Compound & Space group & Case & Theory & Remark & Result \\
\hline
TaLiO$_{2}$ & P3m1, trigonal & P3m1 ordered phase, 25% dissimilar pairs & r²SCAN & - & near-Fermi-level density of states (DOS, window half-width ≈ 0.4 eV) 0.280 states/eV per atom; configurational energy (P63/mmc ordering taken as zero) 589.1 meV per atom \\
Ag$_{3}$RuCa$_{2}$O$_{6}$ & C2/m, monoclinic & - & optPBE-vdW & - & near-Fermi-level density of states (DOS, window half-width ≈ 0.4 eV) 0.251 states/eV per atom; spin polarization P close to the Fermi level 42.17 %; max. atomic spin moment m$_{s}$ 1.876 μ_B \\
Pt$_{5}$Pd$_{3}$Fe & Imm2, orthorhombic & opposite spins on successive (001) layers & GGA-PBEsol & - & near-Fermi-level density of states (DOS, window half-width ≈ 0.4 eV) 1.073 states/eV per atom; max. atomic spin moment m$_{s}$ 3.314 μ_B \\
Ni$_{2}$CdMn & I4/mmm, tetragonal & - & HSE & - & near-Fermi-level density of states (DOS, window half-width ≈ 0.4 eV) 0.212 states/eV per atom; max. atomic spin moment m$_{s}$ 4.269 μ_B \\
Bi$_{2}$Cu$_{4}$AuNi$_{5}$ & Cm, monoclinic & - & HISS & - & near-Fermi-level density of states (DOS, window half-width ≈ 0.4 eV) 0.328 states/eV per atom \\
Pb$_{2}$Pd$_{9}$Ge & P-3m1, trigonal & with the lattice vectors of Pd$_{9}$SnPb$_{2}$ & r²SCAN & - & near-Fermi-level density of states (DOS, window half-width ≈ 0.4 eV) 0.458 states/eV per atom \\
RuRh2In3 & P4/mmm & - & r²SCAN & doubtful: the average over energy may be far from the value at the Fermi level itself, and can even change the other way & near-Fermi-level density of states (DOS, window half-width ≈ 0.4 eV) 0.410 states/eV per atom \\
ordered HfS$_{0.4}$Se$_{1.2}$Te$_{0.4}$ & P3m1, trigonal & (0001) in-plane biaxial strain of +2.4%, no out-of-plane cell relaxation & rev-vdW-DF2 & - & near-Fermi-level density of states (DOS, window half-width ≈ 0.4 eV) 0.224 states/eV per atom; E$_{strained}$ − E$_{unstrained}$ 10.83 meV per atom; mean in-plane normal stress in the tension-positive convention 2.878 GPa \\
Cu3Ag6In2 & C2/m & - & rVV10 & - & near-Fermi-level density of states (DOS, window half-width ≈ 0.4 eV) 0.291 states/eV per atom \\
InSnBi & Pnma & +1.5% biaxial strain in the (010) plane, other dimensions held & r²SCAN & - & near-Fermi-level density of states (DOS, window half-width ≈ 0.4 eV) 0.526 states/eV per atom \\
Zr6Sn3N2 & C2/m & - & GGA-PBEsol & - & near-Fermi-level density of states (DOS, window half-width ≈ 0.4 eV) 0.613 states/eV per atom \\
Mo$_{2}$TiWS$_{8}$ & Imm2, orthorhombic & - & TASK & - & near-Fermi-level density of states (DOS, window half-width ≈ 0.4 eV) 0.222 states/eV per atom \\